First-principles data

When Zr$_{2}$TiN$_{3}$ in Immm, no. 71 is calculated with SOGGA, the calculated band gap is 0.00 eV.

When K$_{2}$LiSb in F-43m, no. 216 is calculated with DD-RSH-CAM, the calculated band gap is 1.69 eV.